DFT results

With GGA-PBE, we obtain for MnPdCo2 [P4mm] a unit-cell parameter a of 2.789 Å, a unit cell dimension c of 13.10 Å, a volumetric mass density of 9.105 g/cm³ and a mean nearest-neighbor separation of 2.518 Å. With GGA-PBEsol, we obtain for PbSi4Ge5 [R3m] a density of states within about 0.2 eV of the Fermi energy of 0.130 states/eV per atom. Calculations on Ag6AlSn [Pmm2] with GGA-PBEsol yield a density of states within about 0.2 eV of the Fermi energy of 0.287 states/eV per atom. Calculations on WTiCN [P-3m1] (-0.75% (0001) biaxial strain) with GGA-PBE yield an electronic density of states at the Fermi level N(E_F) of 0.711 states/eV per atom. Calculations on Bi2Sb2SeTe5 [Cm] with r²SCAN (remark: doubtful: it includes the strain energy of another functional's geometry) yield an E_f of -0.1 eV per atom. With GGA-PBE, we obtain for In10GaSn [C2] (-1.2% (001) biaxial strain) a longest Ga bond length in the first coordination shell of 3.408 Å and a strain along the (001) plane normal of 1.426 %. Calculations on TaMoS3Se [P3m1] (+2% uniaxial strain along [1-100]) with rev-vdW-DF2 yield an average transverse strain of -0.402 %. Calculations on CaTa2O6 [P42/mnm] with GGA-PBE (remark: doubtful: it includes the strain energy of another functional's geometry) yield an E_f of -3.0 eV per atom.